Calculated properties

CsAg2AuS2 (C2/c) / r²SCAN / average volume per atom: 30.7 A^3/atom
K4Mg2SnSi (Amm2) / LAK / average volume per atom: 36.7 A^3/atom
YLuH2O2S2 (Pm), (001) in-plane biaxial strain of -1.2% / HSE06 / calculated minimum direct band gap: 4.247 eV / hole effective mass (harmonic mean over directions): 0.886 m₀ / median optical excitation energy: 8.068 eV
LaZn2In (Fm-3m) / r²SCAN / average volume per atom: 22.0 A^3/atom
Pd10CdGaAs2 (Pmmm), (100) in-plane biaxial strain of +0.5% / PBEsol / calculated band gap: 0.00 eV
Ca2MgPd4Ga3 (P-4m2) / BLYP / density of states within about 0.2 eV of the Fermi energy: 0.441 states/eV per atom
CuCl2, ultrathin sheet / LDA / density of states within about 0.2 eV of the Fermi energy: 1.038 states/eV per atom / highest spin moment of any atom: 0.000 Bohr magnetons
Nb3WFe2 (P4/mmm), without spin polarization / LDA / density of states within about 0.4 eV of the Fermi energy: 1.091 states/eV per atom